According to ωB97M-V//ωB97X-D3(BJ), gaseous Cr(C2H4)(CO)4 (name: tetracarbonyl(ethylene)chromium) has a C 2p share of the extra electron's orbital in the relaxed anion of 45 %, a Cr 3d share of the extra electron's orbital in the relaxed anion of 34 %, a O 2p share of the extra electron's orbital in the relaxed anion of 14 % and a root-mean-square radius of the extra electron's orbital in the relaxed anion of 2.0 Å.